Simulation summary

Task: estimate the r²SCAN result for an O atom (bonded to 1 In and 2 Ga; 3.89 Å from the defect) at interstitial H (charge +1; as a hydroxyl; nearest metals Ga at 2.5 Å, In at 2.6 Å, In at 2.8 Å, Zn at 2.8 Å and Ga at 2.8 Å) in am-InGaZnO4 (remark: such values missed their lab check; a learned potential made the glass).
Answer: ¹⁷O QCC (C_Q) 4.93 MHz and quadrupolar asymmetry parameter η_Q 0.51